DFT results

Within r2SCAN, ZrNbAg2Ge4 (P4mm) is found to have an electrons per atom (filled shells, Ge 4s) of 1.4, a band centre from the Fermi level (filled shells, Ge 4s) of -8.88 eV, an electrons per atom (filled shells, Ge 4p) of 2.8 and a band centre from the Fermi level (filled shells, Ge 4p) of -3.41 eV.
Within r2SCAN, Ca2Pt2ZnIn3 (Cm) is found to have an electrons per atom (filled shells, Pt 5d) of 9.2, a band centre from the Fermi level (filled shells, Pt 5d) of -3.30 eV, an electrons per atom (filled shells, Zn 3d) of 10, a band centre from the Fermi level (filled shells, Zn 3d) of -7.19 eV, an electrons per atom (filled shells, In 5s) of 1.3 and a band centre from the Fermi level (filled shells, In 5s) of -5.77 eV.
RbTlGeO3 (P-1) was studied in r2SCAN, where its electrons per atom (filled shells, Ge 4s) equals 0.6, its band centre from the valence band top (filled shells, Ge 4s) equals -7.04 eV, its electrons per atom (filled shells, Ge 4p) equals 1.0, its band centre from the valence band top (filled shells, Ge 4p) equals -4.09 eV, its electrons per atom (filled shells, O 2p) equals 5.0 and its band centre from the valence band top (filled shells, O 2p) equals -2.55 eV.
Within r2SCAN, MgPd5Ag4 (P4/mmm) is found to have an electrons per atom (filled shells, Pd 4d) of 9.6, a band centre from the Fermi level (filled shells, Pd 4d) of -2.11 eV, an electrons per atom (filled shells, Ag 4d) of 9.8 and a band centre from the Fermi level (filled shells, Ag 4d) of -4.10 eV.
VNiPd2 (I4/mmm) was studied in r2SCAN, where its electrons per atom (filled shells, V 3d) equals 3.8, its band centre from the Fermi level (filled shells, V 3d) equals -2.02 eV, its electrons per atom (filled shells, Ni 3d) equals 8.8, its band centre from the Fermi level (filled shells, Ni 3d) equals -1.49 eV, its electrons per atom (filled shells, Pd 4d) equals 9.2 and its band centre from the Fermi level (filled shells, Pd 4d) equals -3.59 eV.
Within r2SCAN+rVV10, Ba2InAsO (P2_1/m) is found to have an electrons per atom (filled shells, As 4s) of 1.7, a band centre from the valence band top (filled shells, As 4s) of -10.01 eV, an electrons per atom (filled shells, As 4p) of 4.3, a band centre from the valence band top (filled shells, As 4p) of -1.84 eV, an electrons per atom (filled shells, O 2p) of 5.2 and a band centre from the valence band top (filled shells, O 2p) of -3.25 eV.
Within r2SCAN+U+rVV10, K2BaMnBr6 (P2_1/c) is found to have an electrons per atom (filled shells, Br 4p) of 5.7 and a band centre from the valence band top (filled shells, Br 4p) of -1.38 eV.
Within r2SCAN+rVV10, BaSn2P2 (R-3m) is found to have an electrons per atom (filled shells, Ba 5p) of 6.0, a band centre from the Fermi level (filled shells, Ba 5p) of -14.26 eV, an electrons per atom (filled shells, Sn 5s) of 1.6, a band centre from the Fermi level (filled shells, Sn 5s) of -7.13 eV, an electrons per atom (filled shells, Sn 5p) of 2.2 and an electrons per atom (filled shells, P 3p) of 4.1.
Within r2SCAN+rVV10, InSbTe3 (Pnma) is found to have an electrons per atom (filled shells, Te 5s) of 1.8, a band centre from the valence band top (filled shells, Te 5s) of -10.72 eV, an electrons per atom (filled shells, Te 5p) of 4.3 and a band centre from the valence band top (filled shells, Te 5p) of -2.19 eV.
C19H14NOPS (P-1) was studied in r2SCAN+rVV10, where its electrons per atom (filled shells, O 2p) equals 5.0, its band centre from the valence band top (filled shells, O 2p) equals -2.14 eV, its electrons per atom (filled shells, N 2p) equals 3.5, its band centre from the valence band top (filled shells, N 2p) equals -3.48 eV, its electrons per atom (filled shells, S 3p) equals 3.8 and its band centre from the valence band top (filled shells, S 3p) equals -3.21 eV.
Within r2SCAN, Ca3MgAg8 (R3m) is found to have an electrons per atom (filled shells, Ag 4d) of 9.9 and a band centre from the Fermi level (filled shells, Ag 4d) of -5.01 eV.
La6Ir3Sb (P21/m) was studied in r2SCAN, where its electrons per atom (filled shells, Sb 5s) equals 1.5, its band centre from the Fermi level (filled shells, Sb 5s) equals -9.06 eV, its electrons per atom (filled shells, Sb 5p) equals 3.7 and its band centre from the Fermi level (filled shells, Sb 5p) equals -2.24 eV.
Au3In (I4/mmm) was studied in r2SCAN, where its electrons per atom (filled shells, Au 5d) equals 9.7, its band centre from the Fermi level (filled shells, Au 5d) equals -4.69 eV, its electrons per atom (filled shells, In 5s) equals 1.3, its band centre from the Fermi level (filled shells, In 5s) equals -6.15 eV, its electrons per atom (filled shells, In 5p) equals 2.4 and its band centre from the Fermi level (filled shells, In 5p) equals -4.26 eV.
V5Cr4Ir (P4/mmm) was studied in r2SCAN, where its electrons per atom (filled shells, V 3d) equals 3.9, its band centre from the Fermi level (filled shells, V 3d) equals -1.85 eV, its electrons per atom (filled shells, Cr 3d) equals 5.2, its band centre from the Fermi level (filled shells, Cr 3d) equals -1.72 eV, its electrons per atom (filled shells, Ir 5d) equals 7.9 and its band centre from the Fermi level (filled shells, Ir 5d) equals -4.15 eV.
As2Te3O11 (P-1) was studied in r2SCAN+rVV10, where its electrons per atom (filled shells, As 4s) equals 0.5, its band centre from the valence band top (filled shells, As 4s) equals -9.13 eV, its electrons per atom (filled shells, As 4p) equals 1.2, its band centre from the valence band top (filled shells, As 4p) equals -5.17 eV, its electrons per atom (filled shells, Te 5s) equals 1.5 and its band centre from the valence band top (filled shells, Te 5s) equals -8.13 eV.
Sr2Fe2OSe2F2 (I4/mmm) was studied in r2SCAN, where its electrons per atom (filled shells, F 2p) equals 5.8 and its band centre from the valence band top (filled shells, F 2p) equals -5.93 eV.
Within r2SCAN, Ta6CoSn2 (P-62m) is found to have an electrons per atom (filled shells, Sn 5p) of 3.0 and a band centre from the Fermi level (filled shells, Sn 5p) of -3.78 eV.
Within r2SCAN+rVV10, C16H32N8O4PtS4 (P-1) is found to have an electrons per atom (filled shells, C 2p) of 2.6, a band centre from the valence band top (filled shells, C 2p) of -6.38 eV, an electrons per atom (filled shells, O 2p) of 4.7, a band centre from the valence band top (filled shells, O 2p) of -4.15 eV, an electrons per atom (filled shells, S 3p) of 4.3 and a band centre from the valence band top (filled shells, S 3p) of -3.18 eV.
Cs3PbGe2Br9 (P-3m1) was studied in r2SCAN+rVV10, where its electrons per atom (filled shells, Cs 5p) equals 6.0, its band centre from the valence band top (filled shells, Cs 5p) equals -8.75 eV, its electrons per atom (filled shells, Pb 6s) equals 1.9, its band centre from the valence band top (filled shells, Pb 6s) equals -7.99 eV, its electrons per atom (filled shells, Pb 6p) equals 1.5 and its electrons per atom (filled shells, Ge 4s) equals 1.9.
Within r2SCAN, LaNiPdGa (R3m) is found to have an electrons per atom (filled shells, Pd 4d) of 9.2, a band centre from the Fermi level (filled shells, Pd 4d) of -3.65 eV, an electrons per atom (filled shells, Ga 4s) of 1.2, a band centre from the Fermi level (filled shells, Ga 4s) of -7.02 eV, an electrons per atom (filled shells, Ga 4p) of 2.3 and a band centre from the Fermi level (filled shells, Ga 4p) of -2.85 eV.
La8CoGa3 (P6_3mc) was studied in r2SCAN, where its electrons per atom (filled shells, Ga 4s) equals 1.2, its band centre from the Fermi level (filled shells, Ga 4s) equals -5.88 eV, its electrons per atom (filled shells, Ga 4p) equals 2.2 and its band centre from the Fermi level (filled shells, Ga 4p) equals -1.38 eV.
Pd6CuAs (I4/mmm) was studied in r2SCAN, where its electrons per atom (filled shells, As 4p) equals 3.3 and its band centre from the Fermi level (filled shells, As 4p) equals -5.32 eV.
shandite-type Ni3Sn2S2 (R-3m) was studied in r2SCAN, where its electrons per atom (filled shells, Ni 3d) equals 8.9, its band centre from the Fermi level (filled shells, Ni 3d) equals -2.20 eV, its electrons per atom (filled shells, Sn 5s) equals 1.7, its band centre from the Fermi level (filled shells, Sn 5s) equals -7.39 eV, its electrons per atom (filled shells, Sn 5p) equals 2.4 and its band centre from the Fermi level (filled shells, Sn 5p) equals -3.91 eV.
Within r2SCAN, Ti2V4In3C3 (C2/c) is found to have an electrons per atom (filled shells, In 5p) of 2.3, a band centre from the Fermi level (filled shells, In 5p) of -3.46 eV, an electrons per atom (filled shells, C 2p) of 3.3 and a band centre from the Fermi level (filled shells, C 2p) of -4.32 eV.
Within r2SCAN, Ba7Au5 (C2/m) is found to have an electrons per atom (filled shells, Ba 5p) of 6.0, a band centre from the Fermi level (filled shells, Ba 5p) of -14.44 eV, an electrons per atom (filled shells, Au 5d) of 9.9 and a band centre from the Fermi level (filled shells, Au 5d) of -4.71 eV.
Within r2SCAN+U, CuAm2(SO4)2(TeO3)2 (P-1) is found to have an electrons per atom (filled shells, O 2p) of 4.9 and a band centre from the valence band top (filled shells, O 2p) of -4.31 eV.
Within r2SCAN+rVV10, C9H11Cl3N2O5 (P-1) is found to have an electrons per atom (filled shells, N 2p) of 2.9, a band centre from the valence band top (filled shells, N 2p) of -7.19 eV, an electrons per atom (filled shells, Cl 3p) of 5.0 and a band centre from the valence band top (filled shells, Cl 3p) of -2.60 eV.
Within r2SCAN, Y3Sn2Si2 (C2/m) is found to have an electrons per atom (filled shells, Y 4d) of 2.2, a band centre from the Fermi level (filled shells, Y 4d) of -2.23 eV, an electrons per atom (filled shells, Sn 5s) of 1.3, a band centre from the Fermi level (filled shells, Sn 5s) of -7.79 eV, an electrons per atom (filled shells, Sn 5p) of 2.9 and a band centre from the Fermi level (filled shells, Sn 5p) of -2.68 eV.
Within r2SCAN+rVV10, C8H14N4OS (P-1) is found to have an electrons per atom (filled shells, C 2p) of 2.8, a band centre from the valence band top (filled shells, C 2p) of -4.58 eV, an electrons per atom (filled shells, H 1s) of 0.7, a band centre from the valence band top (filled shells, H 1s) of -4.87 eV, an electrons per atom (filled shells, O 2p) of 4.6 and a band centre from the valence band top (filled shells, O 2p) of -3.31 eV.
Within r2SCAN, La5Mg3 (P4/mmm) is found to have an electrons per atom (filled shells, La 5d) of 2.6, a band centre from the Fermi level (filled shells, La 5d) of -0.97 eV, an electrons per atom (filled shells, La 4f) of 0.1 and a band centre from the Fermi level (filled shells, La 4f) of -0.58 eV.
Co2PdTe3 (P2_1/m) was studied in r2SCAN+rVV10, where its electrons per atom (filled shells, Co 3d) equals 7.8, its band centre from the Fermi level (filled shells, Co 3d) equals -2.46 eV, its electrons per atom (filled shells, Pd 4d) equals 9.3, its band centre from the Fermi level (filled shells, Pd 4d) equals -3.44 eV, its electrons per atom (filled shells, Te 5s) equals 1.9 and its band centre from the Fermi level (filled shells, Te 5s) equals -11.72 eV.
ThNiAs (I4_1md) was studied in r2SCAN, where its electrons per atom (filled shells, Th 6d) equals 2.8, its band centre from the Fermi level (filled shells, Th 6d) equals -2.85 eV, its electrons per atom (filled shells, Th 5f) equals 0.6, its band centre from the Fermi level (filled shells, Th 5f) equals -2.01 eV, its electrons per atom (filled shells, Ni 3d) equals 8.9 and its band centre from the Fermi level (filled shells, Ni 3d) equals -2.14 eV.